Computed values

Compound & Symmetry & Case & Method & Result \\
\hline
Zn2GaTaN4 & Pmn2_1 & partner: Ag(001), face: (1 2 0) & r2SCAN+rVV10 & W_ad on Ag(001) (r²SCAN+rVV10) 0.81 J/m2; ratio of work of adhesion to work of cohesion for the interface with Ag(001) (DFT, r2SCAN+rVV10) 0.32; γ_int with Ag(001) (r²SCAN+rVV10) 1.96 J/m2 \\
thortveitite-type indium digermanate & C2/m & partner: Ag(001) & r2SCAN+rVV10 & W_ad on Ag(001) (r²SCAN+rVV10) 1.04 J/m2; ratio of work of adhesion to work of cohesion for the interface with Ag(001) (DFT, r2SCAN+rVV10) 0.41; γ_int with Ag(001) (r²SCAN+rVV10) 1.37 J/m2 \\
beta-zinc pyrovanadate & C2/m & partner: Ag(001) & r2SCAN+rVV10 & W_ad on Ag(001) (r²SCAN+rVV10) 0.73 J/m2; ratio of work of adhesion to work of cohesion for the interface with Ag(001) (DFT, r2SCAN+rVV10) 0.29; γ_int with Ag(001) (r²SCAN+rVV10) 1.22 J/m2 \\
BiScHf2O8 & P2 & partner: Ag(001) & r2SCAN+rVV10 & W_ad on Ag(001) (r²SCAN+rVV10) 1.71 J/m2; ratio of work of adhesion to work of cohesion for the interface with Ag(001) (DFT, r2SCAN+rVV10) 0.67 \\